Computed values

rearranged form of fluorinated monoclinic HfO2(-111), with F, after adsorbing 3.1 HF per nm², removal of one surface atom as H2O(g), 1.31 nm² cell by HSE06//r2SCAN+rVV10 (remark: not checked against measurements; a rebuilt layer, which a real surface needn't reach; an upper bound) → ΔE$_{rem}$ (minimum over sites found, any ligands supplied by the surface) 1.03 eV
initially bare Si-Co-Si-trilayer-terminated CoSi$_2$(111) after adsorption of 3.6 S per nm², removal of one surface atom as Co(g), cell area 1.10 nm² by RPBE//r2SCAN+rVV10 (remark: not checked against measurements; a rebuilt layer, which a real surface needn't reach; an upper bound) → ΔE$_{rem}$ (minimum over sites found, any ligands supplied by the surface) 5.05 eV
Cl adsorbed on clean Pd(100), coverage 19.8 nm⁻², removal of one surface atom as Pd(g), cell area 1.21 nm² by rev-vdW-DF2//r2SCAN+rVV10 (remark: not checked against measurements; a rebuilt layer, which a real surface needn't reach; an upper bound; its electronic state is in doubt; r2SCAN+rVV10's magnetism here may be an artefact) → ΔE$_{rem}$ (minimum over sites found, any ligands supplied by the surface) 4.37 eV
initially clean (100) surface of ZrN after 4.8 N per nm² have each been replaced by 3 F, removal of one surface atom as ZrF4(g), cell area 0.84 nm² by r2SCAN+rVV10 (remark: not checked against measurements; a rebuilt layer, which a real surface needn't reach; an upper bound; its electronic state is in doubt) → ΔE$_{rem}$ (minimum over sites found, any ligands supplied by the surface) 3.08 eV
F/Si(100), coverage 13.5 F nm⁻², adsorbed on the clean p(2×2) buckled-dimer reconstruction, removal of one surface atom as SiF4(g), cell area 1.18 nm² by rev-vdW-DF2//r2SCAN+rVV10 (remark: not checked against measurements; a rebuilt layer, which a real surface needn't reach; an upper bound) → ΔE$_{rem}$ (minimum over sites found, any ligands supplied by the surface) 1.28 eV
Br/4H-SiC(11-20) at 7.5 Br per nm², starting from the bare surface, removal of one surface atom as SiBr(g), cell area 1.07 nm² by r2SCAN+rVV10 (remark: not checked against measurements; an upper bound) → ΔE$_{rem}$ (minimum over sites found, any ligands supplied by the surface) 4.49 eV
I-adsorbed InP(110) (θ = 10.9 I/nm², initially adsorbate-free surface), removal of one surface atom as InI(g), cell area 1.47 nm² by RPBE//r2SCAN+rVV10 (remark: not checked against measurements; a rebuilt layer, which a real surface needn't reach; an upper bound) → ΔE$_{rem}$ (minimum over sites found, any ligands supplied by the surface) 0.60 eV
initially bare m-WO$_3$(001) after adsorption of 1.8 HF/nm², removal of one surface atom as H2O(g), cell area 1.08 nm² by RPBE//r2SCAN+rVV10 (remark: not checked against measurements; an upper bound) → ΔE$_{rem}$ (minimum over sites found, any ligands supplied by the surface) 0.51 eV
Ge(100)-(2×1), with one OH and one H on each dimer, and every OH on the same side of the row, after replacing 1.6 OH per nm² by Cl, removal of one surface atom as GeCl(g), 1.28 nm² cell by HSE06//r2SCAN+rVV10 (remark: not checked against measurements; an upper bound) → ΔE$_{rem}$ (minimum over sites found, any ligands supplied by the surface) 4.56 eV
initially bare rutile SnO2(110), after adsorbing 4.7 HF per nm², removal of one surface atom as SnF4(g), 1.29 nm² cell by rev-vdW-DF2//r2SCAN+rVV10 (remark: not checked against measurements; an upper bound; sensitive to the slab's thickness) → ΔE$_{rem}$ (minimum over sites found, any ligands supplied by the surface) 6.94 eV
bare TaN(100) in the cubic structure following fluorine adsorption, 15.6 × 10¹⁴ cm⁻² F added, removal of one surface atom as NF3(g), cell area 0.77 nm² by rev-vdW-DF2//r2SCAN+rVV10 (remark: not checked against measurements; a rebuilt layer, which a real surface needn't reach; an upper bound; its electronic state is in doubt; r2SCAN+rVV10's magnetism here may be an artefact; the slab may be too thin; the starting surface has a lower form) → ΔE$_{rem}$ (minimum over sites found, any ligands supplied by the surface) 15.14 eV
initially clean TiO$_2$-ended tetragonal SrTiO$_3$(001) slab in which 0.8 O nm⁻² have each been replaced by 2 F, removal of one surface atom as SrF2(g), cell area 1.21 nm² by HSE06//r2SCAN+rVV10 (remark: not checked against measurements; an upper bound) → ΔE$_{rem}$ (minimum over sites found, any ligands supplied by the surface) 4.93 eV
clean Si$_{0.5}$Ge$_{0.5}$(100)-p(2×2) with asymmetric dimers after uptake of 8.2 Br/nm², removal of one surface atom as GeBr4(g), cell area 1.23 nm² by HSE06//r2SCAN+rVV10 (remark: not checked against measurements; a rebuilt layer, which a real surface needn't reach; an upper bound; one random arrangement of the alloy) → ΔE$_{rem}$ (minimum over sites found, any ligands supplied by the surface) 3.62 eV
rearranged form of amorphous SiO2 with free OH, after adsorbing 5.5 HF per nm², removal of one surface atom as H2O(g), 1.45 nm² cell by rev-vdW-DF2//r2SCAN+rVV10 (remark: not checked against measurements; a rebuilt layer, which a real surface needn't reach; an upper bound; one patch of a glass that a learned potential made) → ΔE$_{rem}$ (minimum over sites found, any ligands supplied by the surface) 0.52 eV
reconstructed clean C54-TiSi$_2$(001) after adsorption of 5.1 F per nm², removal of one surface atom as TiF(g), cell area 1.57 nm² by RPBE//r2SCAN+rVV10 (remark: not checked against measurements; a rebuilt layer, which a real surface needn't reach; an upper bound) → ΔE$_{rem}$ (minimum over sites found, any ligands supplied by the surface) 5.21 eV
N adsorbed on clean Nb(110), coverage 13.0 nm⁻², removal of one surface atom as Nb(g), cell area 0.92 nm² by RPBE//r2SCAN+rVV10 (remark: not checked against measurements; a rebuilt layer, which a real surface needn't reach; an upper bound) → ΔE$_{rem}$ (minimum over sites found, any ligands supplied by the surface) 7.77 eV
hydroxylated (-111)-oriented monoclinic ZrO$_2$ with 4.5 bridging OH nm⁻², plus 0.8 adsorbed HCl nm⁻², removal of one surface atom as H2O(g), cell area 1.33 nm² by rev-vdW-DF2//r2SCAN+rVV10 (remark: not checked against measurements; a rebuilt layer, which a real surface needn't reach; an upper bound) → ΔE$_{rem}$ (minimum over sites found, any ligands supplied by the surface) 1.19 eV
H-adsorbed GaAs(110) (θ = 11.8 H/nm², initially adsorbate-free surface), removal of one surface atom as GaH2(g), cell area 1.35 nm² by rev-vdW-DF2//r2SCAN+rVV10 (remark: not checked against measurements; a rebuilt layer, which a real surface needn't reach; an upper bound) → ΔE$_{rem}$ (minimum over sites found, any ligands supplied by the surface) 3.28 eV
hydroxylated bixbyite Y2O3(111), with 3.1 bridging OH per nm², after adsorbing 1.0 HCl per nm², removal of one surface atom as H2O(g), 1.94 nm² cell by RPBE//r2SCAN+rVV10 (remark: not checked against measurements; a rebuilt layer, which a real surface needn't reach; an upper bound) → ΔE$_{rem}$ (minimum over sites found, any ligands supplied by the surface) 1.44 eV
F adsorbed on clean Ag(111), coverage 10.4 nm⁻², removal of one surface atom as Ag(g), cell area 0.86 nm² by rev-vdW-DF2//r2SCAN+rVV10 (remark: not checked against measurements; a rebuilt layer, which a real surface needn't reach; an upper bound) → ΔE$_{rem}$ (minimum over sites found, any ligands supplied by the surface) 2.98 eV
HCl-treated bixbyite In$_2$O$_3$(111) (bare before treatment, 10.1 HCl/nm² adsorbed), removal of one surface atom as H2O(g), cell area 1.78 nm² by HSE06//r2SCAN+rVV10 (remark: not checked against measurements; a rebuilt layer, which a real surface needn't reach; an upper bound) → ΔE$_{rem}$ (minimum over sites found, any ligands supplied by the surface) 0.96 eV
rearranged form of bare β-Si3N4(0001), after adsorbing 2.7 HF per nm², removal of one surface atom as NH3(g), 1.50 nm² cell by rev-vdW-DF2//r2SCAN+rVV10 (remark: not checked against measurements; a rebuilt layer, which a real surface needn't reach; an upper bound) → ΔE$_{rem}$ (minimum over sites found, any ligands supplied by the surface) 9.39 eV
initially bare amorphous Al$_2$O$_3$ slab with 2.7 O/nm² removed and 2 Br added in place of each, removal of one surface atom as AlBr3(g), cell area 1.11 nm² by RPBE//r2SCAN+rVV10 (remark: not checked against measurements; a rebuilt layer, which a real surface needn't reach; an upper bound; one patch of a glass that a learned potential made) → ΔE$_{rem}$ (minimum over sites found, any ligands supplied by the surface) 2.49 eV
Br adsorbed on clean Rh(100), coverage 13.9 nm⁻², removal of one surface atom as Rh(g), cell area 1.15 nm² by RPBE//r2SCAN+rVV10 (remark: not checked against measurements; a rebuilt layer, which a real surface needn't reach; an upper bound; its electronic state is in doubt; r2SCAN+rVV10's magnetism here may be an artefact) → ΔE$_{rem}$ (minimum over sites found, any ligands supplied by the surface) 5.34 eV